Computed values

r²SCAN gives an O atom (bonded to 2 In, 1 Ga and 1 Zn at 1.93 to 2.30 Å) in amorphous In-Ga-Zn-O (In:Ga:Zn = 1:1:2) (defect-free, melt-quenched sample 5) (remark: such values missed their lab check; a learned potential made the glass) an oxygen-17 quadrupolar coupling C_Q of -2.17 MHz and an EFG asymmetry parameter η of 0.39.
LAK on r2SCAN geometries predicts that an O atom (bonded to 1 In, 1 Ga and 1 Zn; 3.21 Å from the defect) at interstitial H (charge -1; as a hydroxyl; nearest metals Zn at 2.6 Å, In at 2.7 Å, Ga at 2.7 Å, Zn at 2.8 Å and Ga at 2.9 Å) in amorphous InGaZnO4 of low density (4.75 g/cm³) (remark: such values missed their lab check; a learned potential made the glass; metals trap two of the electrons, and in HSE06 such forms are almost never as stable as charge +1; includes a lasting rearrangement of the glass) has an oxygen-17 quadrupolar coupling C_Q of -3.17 MHz.
HSE06 on r2SCAN geometries gives an O atom (bonded to 2 In and 2 Ga; 2.60 Å from the defect) at interstitial H (charge -1; as H on metal; nearest metals Ga at 1.6 Å, In at 1.8 Å, Ga at 3.3 Å, In at 3.3 Å and In at 3.5 Å) in a-InGaO (In:Ga = 1:1) (remark: such values missed their lab check; a learned potential made the glass; usually not the lowest form at this charge; includes a lasting rearrangement of the glass) an oxygen-17 quadrupolar coupling C_Q of 2.14 MHz.
HSE06 on r2SCAN geometries predicts that an O atom (bonded to 2 In and 1 Ga; to 3 In and 1 Ga without the defect; 3.48 Å from the defect) at an O vacancy (charge +2; the missing O was bonded to 2 In and 1 Ga; nearest metals In at 2.5 Å, In at 2.6 Å, Ga at 2.9 Å, Ga at 3.1 Å and In at 3.5 Å) in a-InGaO (In:Ga = 3:1) (remark: such values missed their lab check; a learned potential made the glass) has an oxygen-17 quadrupolar coupling C_Q of 4.79 MHz.